First-principles data

With vdW-DF-cx, we obtain for LiNbTeO₆ in P312, No. 149 a net spin moment of 0.00 Bohr magnetons per atom.
Calculations on lanthanum nickel boride (LaNi₃B₂) in P6/mmm, No. 191 with r2SCAN yield a net spin moment of 0.00 Bohr magnetons per atom.